We ran DFT (PBEsol) on WNbSe2Te2 [P3m1] (remark: doubtful: it includes the strain energy of another functional's geometry) and found that its enthalpy of formation is -0.46 eV/atom. We ran DFT (PBE) on WMoO6 [P4mm, tetragonal] (+1% equibiaxial strain in (001)) and found that its strain energy per atom is 3.314 meV/atom and its avg. in-plane stress (+ = tension) is 3.880 GPa. We ran DFT (PBEsol) on FeNiB2 [P2/c, monoclinic] and found that its computed E_gap is 0.00 eV. We ran RPBE on Al3GaO6 [R3, rhombohedral] (remark: doubtful: it includes the strain energy of another functional's geometry) and found that its enthalpy of formation is -2.49 eV/atom.